Computed values

Experimentally, SrZrO3 (Pnma) has a formation enthalpy of -1778.2 kJ/mol (298 K). Calculations on cubic SrZrO3 (Pm-3m) with DFT-PBEsol yield a formation enthalpy of -3.32 eV atom⁻¹.
Calculations on Ga3Al2Sb2As3 (R3m) with DFT-PBE yield a formation enthalpy of -0.25 eV atom⁻¹.
With DFT-PBEsol, we obtain for SnGe3Te4 (Cmmm) a formation enthalpy of -0.21 eV atom⁻¹.
Calculations on InSc5N6 (P-6m2) with DFT (LDA) (remark: doubtful: it includes the strain energy of another functional's geometry) yield a formation enthalpy of -1.78 eV atom⁻¹.
With DFT-PBE, we obtain for KInP2S7 (C2) a formation enthalpy of -0.52 eV atom⁻¹.
With DFT-PBEsol, we obtain for GaAl2P2Sb (Imm2) a formation enthalpy of -0.33 eV atom⁻¹.
Calculations on TiNb4Ru5 (P4/mmm) with PET-OMat-S (machine-learned potential) yield a formation enthalpy of -0.28 eV atom⁻¹.
With DFT-PBE, we obtain for NiZn (R-3m) (started as CuPt type) a formation enthalpy of -0.14 eV atom⁻¹.
Calculations on Fe2NiPtB4 (Pm) with MACE-MPA-0 (machine-learned potential) yield a formation enthalpy of -0.13 eV atom⁻¹.
With DFT-PBE, we obtain for Cu2GaAlO4 (P-3m1) a formation enthalpy of -1.69 eV atom⁻¹.
Calculations on Ga4TeSe2S (P3m1) with PBE+D3(BJ) yield a formation enthalpy of -0.51 eV atom⁻¹.
With PET-OMat-S (machine-learned potential), we obtain for GaAsS2Se2 (Pm) (remark: doubtful: it includes the strain energy of another functional's geometry) a formation enthalpy of -0.07 eV atom⁻¹.
Calculations on Sr2ZrTiO6 (P4/mmm) with revPBE (remark: doubtful: it includes the strain energy of another functional's geometry) yield a formation enthalpy of -3.01 eV atom⁻¹.
With DFT-PBE, we obtain for Cu2HN (R3m) a formation enthalpy of 0.56 eV atom⁻¹.
Calculations on TaZr3Si3Ge (Pmm2) with DFT-PBEsol yield a formation enthalpy of -0.54 eV atom⁻¹.
With optB88-vdW, we obtain for Sr6GaAs5 (P63/mcm) (remark: doubtful: it includes the strain energy of another functional's geometry) a formation enthalpy of -1.21 eV atom⁻¹.
Calculations on SrAl2B2Se7 (R32) with PBE+D3(BJ) yield a formation enthalpy of -0.51 eV atom⁻¹.
With SCAN, we obtain for ScInN2 (Cmmm) (remark: doubtful: it includes the strain energy of another functional's geometry) a formation enthalpy of -1.02 eV atom⁻¹.
With DFT (LDA), we obtain for TiTaSi4 (F222) (remark: doubtful: it includes the strain energy of another functional's geometry) a formation enthalpy of -0.60 eV atom⁻¹.
Calculations on CsRbSnI6 (F-43m) with DFT-PBE yield a formation enthalpy of -1.04 eV atom⁻¹.
Calculations on Os2CdZn4Ga (R-3m) with DFT-PBE yield a formation enthalpy of 0.32 eV atom⁻¹.
With DFT-r2SCAN, we obtain for KLiTi4O8 (F-43m) (remark: doubtful: it includes the strain energy of another functional's geometry) a formation enthalpy of -2.93 eV atom⁻¹.
With DFT-PBE, we obtain for CdMnO2 (R-3m) (remark: not the ground state) a formation enthalpy of -1.14 eV atom⁻¹.
Calculations on CuInSn2 (P-6m2) with DFT-r2SCAN yield a formation enthalpy of 0.08 eV atom⁻¹.
Measurements on GaAs (F-43m) find a formation enthalpy of -17 kcal/mol, or -0.369 eV/atom (298 K). With DFT-r2SCAN, we obtain for wurtzite GaAs (P63mc) a formation enthalpy of -0.45 eV atom⁻¹.
With DFT (LDA), we obtain for W2Mo2S7Se (P3m1) (remark: doubtful: it includes the strain energy of another functional's geometry) a formation enthalpy of -1.01 eV atom⁻¹.
Calculations on BaSrTiSnO6 (P4mm) with DFT-PBEsol yield a formation enthalpy of -2.77 eV atom⁻¹.
Measurements on HfO2 (monoclinic, P21/c) find a formation enthalpy of -1144.7 kJ/mol (298 K). Calculations on HfO2 (P42/nmc) with PBE+D3(BJ) yield a formation enthalpy of -3.48 eV atom⁻¹.
Calculations on Li2SrTaNbO7 (Cmmm) with SevenNet-l3i5 (machine-learned potential) yield a formation enthalpy of -2.71 eV atom⁻¹.
Calculations on Ga2SeS (P63mc) with PET-MAD-S 1.6+D3(BJ) (machine-learned potential) yield a formation enthalpy of -0.76 eV atom⁻¹.
With SevenNet-0 (machine-learned potential), we obtain for YAuTi2O6 (Pmn21) a formation enthalpy of -2.60 eV atom⁻¹.
Calculations on vacancy-ordered double perovskite Rb2SnBr6 (Fm-3m) with PET-OMat-S+D3(BJ) (machine-learned potential) yield a formation enthalpy of -1.51 eV atom⁻¹.